Calculated properties

a-Si3N4 surface bearing 4.3 NH2 groups and 4.3 NH groups per nm², reaction N-H* + HfCp(NMe2)3 → N-Hf(C5H5)(NMe2)2* + HNMe2 (HfCp(NMe2)3 = (cyclopentadienyl)tris(dimethylamido)hafnium) at a full inhibitor layer of butyltrihydroxysilane (bound by Si(nBu)(OH)3 + NH2* → SiC4H11O3* + NH3; 3.4 per nm²), surface cell area 1.16 nm² by ωB97M-V//r2SCAN+rVV10 (remark: not checked against measurements; from a constrained structure, not a true saddle; its edge-sharing tetrahedra may be unusually reactive; one patch of a glass that a learned potential made; the slab has a lower form) -> transition-state level, with the zero of energy at the separated reactants 5.95 eV, reaction barrier from the adsorbed state 6.85 eV, ΔE‡ shift of the TS level by the inhibitor (inhibited − uninhibited, best site on each) 6.49 eV
amorphous silicon nitride with excess silicon and 13 at.% incorporated H (SiN:H, simulated as Si52N56H16), reaction Si-H + HF → Si-F + H2 of one molecule with one Si-H bond, one site selected as typical, initial bond length 1.48 Å, attacked Si linked to 1 H and 3 N, leaving-group H to 1 Si by r2SCAN on r2SCAN+rVV10 geometries (remark: barely checked against measurements; the glass is a bond-switching model; probably about 0.2 eV too low, to judge by coupled cluster on molecules) -> barrier height ΔE‡ relative to the infinitely separated molecule and glass 1.34 eV, ΔE‡ relative to the molecule's lowest minimum beside the bond 1.66 eV
amorphous phase of Ta2O5, reaction Ta-O + H2O → Ta-OH + H-O of one molecule with one Ta-O bond, lowest value found among bonds of this type by PBE0-D3(BJ) on r2SCAN+rVV10 geometries (remark: barely checked against measurements; a learned potential made the glass; probably about 0.2 eV too low, to judge by coupled cluster on molecules; the search is unsure in glasses with a metal; the attacked bond doesn't fully break) -> barrier height ΔE‡ relative to the infinitely separated molecule and glass -0.23 eV
bare TiN(100), reaction Ru(tmm)(CO)3 → Ru(tmm)(CO)2* + CO* (Ru(tmm)(CO)3 = tricarbonyl(trimethylenemethane)ruthenium) at a full inhibitor layer of butylamine (bound by BuNH2 → C4H10N* + ½ H2; 5.6 per nm²), 1.78 nm² cell by rev-vdW-DF2//r2SCAN+rVV10 (remark: not checked against measurements; from a constrained structure, not a true saddle) -> transition-state level, with the zero of energy at the separated reactants 4.03 eV, ΔE‡ shift of the TS level by the inhibitor (inhibited − uninhibited, best site on each) 4.33 eV
clean W(110), reaction MoCl5 → MoCl4* + Cl* at a full inhibitor layer of butyltrihydroxysilane (bound by Si(nBu)(OH)3 → SiC4H11O3* + ½ H2; 5.4 per nm²), surface cell area 1.48 nm² by rev-vdW-DF2//r2SCAN+rVV10 (remark: not checked against measurements; from a constrained structure, not a true saddle; the inhibitors move aside, over an unknown barrier) -> transition-state level, with the zero of energy at the separated reactants 4.17 eV, ΔE‡ shift of the TS level by the inhibitor (inhibited − uninhibited, best site on each) 10.31 eV
amorphous Si2N2O, reaction Si-O + H2 → Si-H + H-O of one molecule with one Si-O bond, at one 1.63 Å bond picked for a low transition state, with the attacked Si bonded to 3 O and 1 N, and the leaving O to 2 Si at an angle of 120° to the bond by r2SCAN+rVV10 (remark: barely checked against measurements; a learned potential made the glass; probably about 0.2 eV too low, to judge by coupled cluster on molecules; the attacked bond doesn't fully break) -> barrier height ΔE‡ relative to the infinitely separated molecule and glass 1.57 eV, ΔE‡ relative to the molecule's lowest minimum beside the bond 1.69 eV
amorphous HfO2 film surface with an areal OH density of 6.7/nm², reaction MoCl5 → MoCl4* + Cl* at a full inhibitor layer of aniline (bound by aniline + OH* → C6H6N* + H2O; 4.2 per nm²), surface cell area 1.19 nm² by r2SCAN+rVV10 (remark: not checked against measurements; an unconfirmed saddle; one patch of a glass that a learned potential made) -> transition-state level, with the zero of energy at the separated reactants 0.78 eV, ΔE‡ shift of the TS level by the inhibitor (inhibited − uninhibited, best site on each) 3.36 eV
amorphous SiO2 film surface with an areal OH density of 4.1/nm², reaction O-H* + Ru(acac)3 → O-Ru(acac)2* + Hacac (Ru(acac)3 = tris(acetylacetonato)ruthenium) at a full inhibitor layer of acetic acid (bound by AcOH + OH* → C2H3O2* + H2O; 3.4 per nm²), less one molecule per cell,, surface cell area 1.45 nm² by optB88-vdW//r2SCAN+rVV10 (remark: not checked against measurements; one patch of a glass that a learned potential made; the slab has a lower form; the top may be a constrained point on the way into the layer) -> transition-state level, with the zero of energy at the separated reactants 0.10 eV
amorphous TiO2 with 4.1 OH per nm², reaction [C2H3O2]* + MoCl5 → Cl* + [C2H3O2]MoCl4* at a full inhibitor layer of acetic acid (bound by AcOH + OH* → C2H3O2* + H2O; 4.1 per nm²), less one molecule per cell,, 1.46 nm² cell by optB88-vdW//r2SCAN+rVV10 (remark: not checked against measurements; an unconfirmed saddle; one patch of a glass that a learned potential made; other bonds change too) -> transition-state level, with the zero of energy at the separated reactants -0.29 eV, reaction barrier from the adsorbed state 0.96 eV
Cu2O(100) surface bearing 5.6 bridging OH groups per nm², representing the native oxide of copper, reaction [C2H3O2]* + MoCl5 → Cl* + [C2H3O2]MoCl4* at a full inhibitor layer of acetic acid (bound by AcOH + OH* → C2H3O2* + H2O; 5.6 per nm²), surface cell area 1.43 nm² by rev-vdW-DF2//r2SCAN+rVV10 (remark: not checked against measurements; its electronic state is in doubt; the top may be a constrained point on the way into the layer) -> transition-state level, with the zero of energy at the separated reactants -0.12 eV
amorphous Al2O3 with 7.2 OH per nm², reaction [C2H3O2]* + MoCp2H2 → H* + [C2H3O2]MoH(C5H5)2* (MoCp2H2 = bis(cyclopentadienyl)dihydridomolybdenum) at a full inhibitor layer of acetic acid (bound by AcOH + OH* → C2H3O2* + H2O; 5.4 per nm²), 1.11 nm² cell by HSE06-D3(BJ)//r2SCAN+rVV10 (remark: not checked against measurements; a higher saddle may lie on the way; an unconfirmed saddle; one patch of a glass that a learned potential made; other bonds change too; the reference layer relaxed to a lower form; the slab has a lower form) -> transition-state level, with the zero of energy at the separated reactants 2.97 eV, reaction barrier from the adsorbed state 3.63 eV
hydrogenated amorphous silicon carbonitride (SiCN:H) with 39% H (modelled as Si36N22C28H54), reaction Si-H + HCl → Si-Cl + H2 of one molecule with one Si-H bond, at one 1.5 Å bond picked for a low product, with the attacked Si bonded to 1 H, 1 N and 2 C, and the leaving H to 1 Si by PBE0-D3(BJ) on r2SCAN+rVV10 geometries (remark: barely checked against measurements; the glass is a bond-switching model; probably about 0.2 eV too low, to judge by coupled cluster on molecules) -> barrier height ΔE‡ relative to the infinitely separated molecule and glass 0.90 eV, ΔE‡ relative to the molecule's lowest minimum beside the bond 1.28 eV
H-covered GaN(0001)-2×2 with N adatoms, reaction Ga(CH3)3(g) + H* → Ga(CH3)2* + CH4(g) (exchange with a surface group; the molecule's C atom bonds to the surface group's H atom, and the rest of the molecule stays on the surface) at a surface N adatom, 1.05 nm² cell by r2SCAN+rVV10 (remark: not checked against measurements; a lower path may exist) -> ΔE‡ measured from the infinitely separated reactants 0.51 eV, energy barrier of the reverse surface reaction, from adsorbed products 1.67 eV
bare Ru(0001), reaction HfCp(NMe2)3 → Hf(C5H5)(NMe2)2* + NMe2* (HfCp(NMe2)3 = (cyclopentadienyl)tris(dimethylamido)hafnium) at a full inhibitor layer of C6H6 (bound by C6H6 → C6H6*; 2.5 per nm²), 1.57 nm² cell by optB88-vdW//r2SCAN+rVV10 (remark: not checked against measurements; includes a rearrangement of the surface; the inhibitors move aside, over an unknown barrier) -> transition-state level, with the zero of energy at the separated reactants 1.45 eV, reaction barrier from the adsorbed state 2.41 eV, ΔE‡ shift of the TS level by the inhibitor (inhibited − uninhibited, best site on each) 3.16 eV
clean Mo(110), reaction MoCl5 → MoCl5* (between the inhibitors) at a full inhibitor layer of 1-hexyne (bound by BuCCH → C6H9* + ½ H2; 5.9 per nm²), less one molecule per cell,, surface cell area 1.54 nm² by r2SCAN+rVV10 (remark: not checked against measurements; the top may be a constrained point on the way into the layer) -> transition-state level, with the zero of energy at the separated reactants -0.83 eV
clean Co(0001), reaction Ru(tmm)(CO)3 → Ru(tmm)(CO)2* + CO* (Ru(tmm)(CO)3 = tricarbonyl(trimethylenemethane)ruthenium) at a full inhibitor layer of acetylacetone (enol) (bound by Hacac → C5H7O2* + ½ H2; 2.7 per nm²), less one molecule per cell,, surface cell area 1.47 nm² by r2SCAN+rVV10 (remark: not checked against measurements; a higher saddle may lie on the way; from a constrained structure, not a true saddle) -> transition-state level, with the zero of energy at the separated reactants -1.49 eV, reaction barrier from the adsorbed state 0.56 eV, ΔE‡ shift of the TS level by the inhibitor (inhibited − uninhibited, best site on each) 1.19 eV